Simulation summary

AlGaS₃ (Pmm2) was studied in DFT (LDA), where its calculated smallest valence-to-conduction band gap at the same k-point equals 1.578 eV. Within DFT-HSE06, Al₃Cu₂Pd (P4/mmm) (under biaxial strain of +1.6% in the (001) plane, other dimensions fixed) is found to have a calculated band gap Eg of 0.00 eV. Within N12, S₆SnTaTi (P3m1) (uniaxial strain ε = +0.5% along [11-20]) is found to have a DOS within ~0.2 eV of EF of 0.325 states/eV per atom. Ag₂HgPbS₂Te₂ (C2) (uniaxial strain ε = +2% along [010]) was studied in DFT-PBEsol, where its DOS within ~0.2 eV of EF equals 0.254 states/eV per atom, its strain energy equals 0.640 meV atom⁻¹ and its tension-positive uniaxial stress equals 0.368 GPa. YbRh3B2 (P6/mmm) was studied in DFT-r2SCAN, where its cell volume per atom equals 12.8 Å^3/atom. C₂H₄N₂Se₂ (P2₁/c) was studied in HSE06+D3, where its calculated smallest valence-to-conduction band gap at the same k-point equals 2.739 eV and its hole effective mass mh* harmonically averaged over directions equals 1.273 m0. ordered CsEuP₀.₅As₀.₅ (P4mm) (fixed Cs₂Ca₂PAs cell) was studied in DFT-PBEsol, where its mean nearest-neighbour (NN) spacing equals 3.130 angstrom and its Eu-site bond length averaged over the 4 nearest neighbours equals 2.956 angstrom. Within DFT-PBEsol, Cu₄Hg₅Mn (P4/mmm) (under biaxial strain of +2.4% in the (001) plane) (remark: doubtful) is found to have a strain energy of 1.918 meV atom⁻¹.